First-principles data

With r²SCAN, we obtain for YGa3Al4N8 (space group Cm) a mean Y-site bond distance (CN = 4) of 2.157 Å.
With PBE+U, we obtain for Co₂GaAlO₅ (space group P6₃/mmc) an average volume per atom of 11.0 A^3/atom.
Calculations on ScTe₂Sb₃Se (space group R3m) (-1% biaxial strain in the (10-10) plane) with PET-OMat-S (machine-learned potential) yield an elastic strain energy of 0.790 meV per atom and a mean biaxial stress (tension positive) of -0.386 GPa.
Calculations on HfVMo₂ (space group P2/m) with r²SCAN yield a density of states N(E) averaged over approximately E_F ± 0.2 eV of 1.050 states/eV per atom, an avg. Fermi velocity v_F of 4.045 10⁵ m/s, a G_Hill of 56.94 GPa, an E_VRH of 155.5 GPa, a ν_H of 0.365 and a v_L (polycrystal) of 4.994 km s⁻¹.
Calculations on Pb₃ZrTi₂O₉ (space group Pm) with GGA-PBE (remark: doubtful) yield an electron band mass of 0.97 m_e.
Calculations on TaNbSe₅ (space group Cm) (-1.5% uniaxial strain along [001]) with GGA-PBE yield a longest center-to-vertex distance in the Ta coordination polyhedron of 2.589 Å and a strain averaged over the two transverse directions of 0.004 %.
With SevenNet-l3i5 (machine-learned potential), we obtain for 3C-silicon carbide (space group F-43m) (+3% uniaxial strain along [110]) a min. optical phonon freq. at Γ (imag. as negative) of 664.1 cm^-1.
With GGA-PBE, we obtain for W₂MoGeSi₅ (space group Cm) (-3% uniaxial strain along [001]) an average volume per atom of 13.7 A^3/atom.